rhombohedral Ni1 O3 Sc1 in R3c | HSE12s | calculated electronic band gap: 0.00 eV